| Compound | Symmetry | Method | Energy spacing of the two uppermost valence bands [eV] |
|---|---|---|---|
| SrCaSe2 | #166 | r2SCAN+rVV10 | 0.00 |
| Ca4Sb2S | #139 | r2SCAN+rVV10 | 0.15 |
| Pd2As2O7 | C2/c | DFT-r2SCAN | 0.00 |
| C10H7Br3N2O | #2 | r2SCAN+rVV10 | 0.04 |
| C10H10Cl2N6O | #2 | r2SCAN+rVV10 | 0.23 |
| Tl3NdEr2S6 | #12 | r2SCAN+rVV10 | 1.04 |
| K2W2O7 | #14 | DFT-r2SCAN | 0.00 |
| Cs2HgGeS4 | #5 | r2SCAN+rVV10 | 0.02 |